[DFT-HSE06] barium iron oxide (Ba2FeO3) (Immm) (remark: doubtful): calculated bandgap energy = 1.20 eV
[DFT-r2SCAN] strontium silver lead chloride (SrAg2PbCl6) (R-3): calculated bandgap energy = 3.73 eV